DFT results

Within HSE06+D3(BJ), ordered Cd<sub>0.375</sub>Hg<sub>0.625</sub>O (P1, No. 1) is found to have a calculated band gap E<sub>g</sub> of 1.58 eV.